{"formula": "antipolar orthorhombic (Pbca) ZrO2 with In on 6.25% of the cation sites and compensating vacancies on 1.56% of the O sites", "case": "clamped to the polar phase's (111) plane at 0% biaxial strain, in its own lowest orientation, one quasi-random Zr30In2O63 cell", "xc": "r²SCAN+rVV10", "effective coordination number of In": 6.3, "mean bond length of In [Å]": 2.186, "effective coordination number of Zr": 6.8, "mean bond length of Zr [Å]": 2.149, "effective coordination number of O": 3.4, "mean bond length of O [Å]": 2.149}